Simulation summary

## CaZn2Sb2 (P-3m1, No. 164), +1.5% (0001) biaxial strain
DFT (LDA) results
density of electronic states g(E) within roughly 0.2 eV on either side of the Fermi level: 0.074 states/eV per atom
strain energy: 3.620 meV atom⁻¹
average of the two in-plane principal stresses (tension taken as positive): 1.690 GPa